DFT results

(100) SrSnS2 surface (Pmn21), 10.4 Å film by DFT-PBEsol → average nearest-neighbor distance 2.716 Å, extent of the slab's atomic coordinates along the surface normal 8.209 Å, smallest interatomic separation 2.450 Å